Computed values

r2SCAN+rVV10 shifted to the HSE06 gap gives Br<sub>4</sub>CsHgLi (P2<sub>1</sub>/m) a refractive index at 589 nm (at 20° from c) of 1.85, a refractive index at 589 nm (along b) of 1.95 and a refractive index at 589 nm (at 35° from a) of 2.02.
r2SCAN+rVV10 shifted to the HSE06 gap gives Ba<sub>3</sub>PbTe<sub>4</sub> (Pmmm) a refractive index at 589 nm (along a) of 3.08, a refractive index at 589 nm (along b) of 3.89 and a refractive index at 589 nm (along c) of 2.99.
r2SCAN+rVV10 shifted to the HSE06 gap predicts that Se<sub>6</sub>Tl<sub>3</sub>U<sub>2</sub>Y (C2/m) has a refractive index at 589 nm (at 16° from b) of 2.45, a refractive index at 589 nm (at 18° from a) of 2.85 and a refractive index at 589 nm (nearly perpendicular to the ab plane) of 3.10.
r2SCAN shifted to the HSE06 gap predicts that C<sub>2</sub>CeLiN<sub>4</sub> (P2<sub>1</sub>/m) has a refractive index at 589 nm (along b) of 1.76, a refractive index at 589 nm (at 31° from a) of 1.96 and a refractive index at 589 nm (at 42° from c) of 2.14.
r2SCAN+U+rVV10 shifted to the HSE06 gap predicts that Cs2VCl3F (Immm) has a refractive index at 589 nm (along a) of 1.67, a refractive index at 589 nm (along b) of 1.71 and a refractive index at 589 nm (along c) of 1.72.
r2SCAN+rVV10 shifted to the HSE06 gap gives KH2S4 (P1) a refractive index at 589 nm (at 46° from c) of 1.99, a refractive index at 589 nm (at 8° from b) of 2.38 and a refractive index at 589 nm (at 38° from a) of 2.46.
r2SCAN+rVV10 shifted to the HSE06 gap predicts that BiCaLi (P-62m) has a refractive index at 589 nm (across c) of 4.41 and a refractive index at 589 nm (along c) of 3.96.
r2SCAN shifted to the HSE06 gap predicts that Ga<sub>2</sub>K<sub>2</sub>O<sub>9</sub>P<sub>2</sub> (P-1) has a refractive index at 589 nm (at 17° from a) of 1.56, a refractive index at 589 nm (at 38° from b) of 1.57 and a refractive index at 589 nm (at 59° from b) of 1.58.
r2SCAN+rVV10 shifted to the HSE06 gap predicts that Ra2US6 (P42/nmc) has a refractive index at 589 nm (across c) of 2.58 and a refractive index at 589 nm (along c) of 2.33.
r2SCAN+U shifted to the HSE06 gap predicts that Bi₂AlCrO₆ (R3) has a refractive index at 589 nm (across c) of 2.45 and a refractive index at 589 nm (along c) of 2.40.
r2SCAN+rVV10 shifted to the HSE06 gap predicts that ordered CaI<sub>0.5</sub>Br<sub>1.5</sub> (R-3m) has a refractive index at 589 nm (across c) of 1.85 and a refractive index at 589 nm (along c) of 1.83.
r2SCAN+rVV10 shifted to the HSE06 gap gives CsLiPaSe<sub>3</sub> (Cmcm) a refractive index at 589 nm (along a) of 2.34, a refractive index at 589 nm (along b) of 2.15 and a refractive index at 589 nm (along c) of 2.29.
r2SCAN shifted to the HSE06 gap predicts that ClCuLaNb<sub>2</sub>O<sub>7</sub> (Pbam) has a refractive index at 589 nm (along a) of 2.11, a refractive index at 589 nm (along b) of 2.18 and a refractive index at 589 nm (along c) of 2.20.
r2SCAN+rVV10 shifted to the HSE06 gap gives I<sub>6</sub>Pb<sub>5</sub>S<sub>2</sub> (C2/m) a refractive index at 589 nm (at 17° from c) of 2.85, a refractive index at 589 nm (at 25° from a) of 2.90 and a refractive index at 589 nm (along b) of 3.00.
r2SCAN shifted to the HSE06 gap gives CdPu2O8 (C2/m) a refractive index at 589 nm (at 45° from a) of 2.24, a refractive index at 589 nm (at 30° from c) of 2.32 and a refractive index at 589 nm (along b) of 3.00.
r2SCAN shifted to the HSE06 gap gives ordered In<sub>0.5</sub>Ga<sub>1.5</sub>O<sub>3</sub> (Cm) a refractive index at 589 nm (at 20° from c) of 1.90, a refractive index at 589 nm (along b) of 1.93 and a refractive index at 589 nm (at 39° from a) of 1.95.
r2SCAN+rVV10 shifted to the HSE06 gap gives FrSe<sub>3</sub>TbZn (Cmcm) a refractive index at 589 nm (along a) of 2.48, a refractive index at 589 nm (along b) of 2.35 and a refractive index at 589 nm (along c) of 2.49.
r2SCAN shifted to the HSE06 gap predicts that KAg2GeF8 (P-1) has a refractive index at 589 nm (at 8° from c) of 0.76, a refractive index at 589 nm (at 23° from a) of 1.55 and a refractive index at 589 nm (at 18° from b) of 1.66.
r2SCAN+rVV10 shifted to the HSE06 gap predicts that C<sub>8</sub>H<sub>7</sub>N<sub>3</sub>S<sub>2</sub> (P2<sub>1</sub>2<sub>1</sub>2<sub>1</sub>) has a refractive index at 589 nm (along a) of 2.08, a refractive index at 589 nm (along b) of 2.65 and a refractive index at 589 nm (along c) of 2.17.
r2SCAN shifted to the HSE06 gap gives CdO<sub>6</sub>SrTi<sub>2</sub> (C2/c) a refractive index at 589 nm (at 29° from c) of 1.93, a refractive index at 589 nm (along b) of 1.96 and a refractive index at 589 nm (at 55° from a) of 1.99.
r2SCAN+rVV10 shifted to the HSE06 gap gives C<sub>18</sub>H<sub>12</sub>FNO<sub>3</sub> (P-1) a refractive index at 589 nm (nearly perpendicular to the bc plane) of 1.78, a refractive index at 589 nm (at 31° from c) of 1.92 and a refractive index at 589 nm (at 33° from b) of 2.24.
r2SCAN shifted to the HSE06 gap predicts that strontium pyrovanadate (Cmc2<sub>1</sub>) has a refractive index at 589 nm (along a) of 2.43, a refractive index at 589 nm (along b) of 2.31 and a refractive index at 589 nm (along c) of 2.31.
r2SCAN shifted to the HSE06 gap with spin–orbit coupling predicts that BiF3 (P63/mmc) has a refractive index at 589 nm (across c) of 1.96 and a refractive index at 589 nm (along c) of 2.01. Experimentally, BiF3 (phase not stated) has a refractive index of 1.74 (at 589 nm).
r2SCAN+rVV10 shifted to the HSE06 gap gives BrH<sub>2</sub>Pm (P-3m1) a refractive index at 589 nm (across c) of 2.50 and a refractive index at 589 nm (along c) of 2.23.